Pt on Si's site at the Frank partial of interstitial type in Si [Fd-3m] (Burgers vector 1/3⟨111⟩, line along ⟨110⟩, fault plane (111), core structure: 5/7 ring, with every atom fourfold, one defect per 15.4 Å of line) was studied in HSE06 on r²SCAN geometries (remark: not checked against measurements), where its most stable charge state at the dislocation core with the Fermi level at mid-gap equals 0.00 e, its stable q (bulk site, E_F − E_V = E_g/2) equals 0.00 e, its Fermi level above the bulk VBM at which the defect at the core changes between charge states 0 and -1 equals 0.62 eV, its +2/+1 charge-state transition energy in the bulk crystal, away from the dislocation, referenced to the bulk valence band edge equals 0.07 eV, its +1/0 charge-state transition energy in the bulk crystal, away from the dislocation, referenced to the bulk valence band edge equals 0.35 eV and its 0/-1 charge-state transition energy in the bulk crystal, away from the dislocation, referenced to the bulk valence band edge equals 0.88 eV.